Computed values

## Rh₄Pd₆CdSi₅ [Pm]
DFT-PBEsol results
resistivity at 300 K of a square wire 8 nm wide: 50.1 μΩ cm

## Be₂NOF₅ [P3]
r2SCAN+rVV10 results
calculated band gap: 2.66 eV

## ZnSnTeO₆ [P4₂nm], temperature: 300
Boltzmann equation in the hybrid HSE06 results
mean lattice thermal conductivity in HSE06 at 300 K: 14.5 W/(m K)
lattice thermal conductivity in its worst direction at 300 K by the Boltzmann equation in HSE06: 14.46 W/(m K)
ratio of the best direction's lattice thermal conductivity to the worst's at 300 K by the Boltzmann equation in HSE06: 1.00
mean width of the phonons, as a share of their frequency, at 300 K by the Boltzmann equation in HSE06: 1.25 %
share of the lattice thermal conductivity that is tunnelling between modes at 300 K by the Boltzmann equation in HSE06: 2.50 %

## BeZr₆Cl₁₂ [R3̄]
r2SCAN, of the electrons alone, at long wavelengths results
refractive index: 2.251
birefringence: 0.149

## InGaO₃ [R3̄]
DFT (r2SCAN) results
net magnetic moment: 0.00 μB per atom

## TbReCo [Imma]
PBEsol, Reuss's bound at 300 K results
Reuss bulk modulus at 300 K by PBEsol: 160.5 GPa

## NaPrSnSe₃ [Imm2]
r2SCAN+rVV10 results
shear modulus: 23 GPa
Young's modulus: 59 GPa

## Na₅Ge₃ [P6₃/mcm]
DFT (r2SCAN) results
ratio of the second-greatest to the greatest of the three principal plasma energies: 0.32
share of sunlight that a flat surface absorbs: 49 %
transmittance of daylight through a film 10 nm thick: 57 %
plasmonic quality −ε1/ε2 at 532 nm: 0.00
reflectance at 532 nm: 39 %
contrast of the reflectance between polarisations at 532 nm: 39 points

## La2MgO4 [Pbam]
r2SCAN, of the electrons alone, at long wavelengths results
birefringence: 0.084
refractive index: 2.078

## MoBO3 [P-62c]
DFT (r2SCAN) results
net magnetic moment: 0.00 μB per atom

## BeZnSn2As4 [I-4]
DFT (r2SCAN) results
formation energy: -0.25 eV per atom

## 21R hexagonal perovskite Ba₇Ca₂Mn₅O₂₀
DFT (r2SCAN) results
bulk modulus: 96 GPa